Calculated properties

| Crystal | Case | Method | Remark | Nuclear quadrupole coupling constant CQ of ⁷³Ge [MHz] | Voronoi spin population of the atom [electrons] |
|---|---|---|---|---|---|
| α-quartz germanium dioxide | Ti substituting for Ge (Ti_Ge), charge +1, spin 1/2, about C1 symmetry, nucleus: Ge with 4 O at 1.73 to 1.76 Å, 4.22 Å from the atom with the most spin | PBEsol on HSE06 geometries | a lower, rearranged state exists | -15.4 | -0.001 |